Computed values

We ran r²SCAN on L12 Ni3Sn [Pm-3m, No. 221] and found that its elastic constant C44 is 108.7 GPa, its Poisson's ratio (Hill average) is 0.298, its longitudinal speed of sound in a polycrystal is 5.571 km/s, its transverse speed of sound in a polycrystal is 2.987 km/s and its elastic Debye temperature is 427.1 K.
When Ir3CuN [Pm-3m, No. 221] is calculated with HSE, the volume is 12.8 Å³ per atom.
We ran r²SCAN on TaCr2BC [Pmc21, No. 26] and found that its calculated band gap is 0.00 eV.
When Mg2SnSe4 [Cmc21, No. 36] is calculated with GGA-PBEsol, the volume is 23.2 Å³ per atom.
We ran PBEsol+DMFT on MoNbSeTe3 [P3m1, No. 156] (at the lattice parameters of MoVSeTe3) and found that its calculated band gap is 0.00 eV.
We ran GGA-PBEsol on Ga3Al4As6Sb [Imm2, No. 44] and found that its hole mass (harmonic mean over directions) is 0.171 m_e.
We ran SevenNet-0 (machine-learned potential) on Ca2Ni6SnC [R-3m, No. 166] ((0001) plane strained biaxially by +2.4%, remaining dimensions unchanged) and found that its energy relative to the unstrained cell is 10.73 meV/atom and its mean in-plane stress, positive in tension is 4.346 GPa.
We ran GGA-PBEsol on In6Se5 [C2/m] and found that its lowest optical phonon at the zone centre (negative if imaginary) is -27.51 cm⁻¹.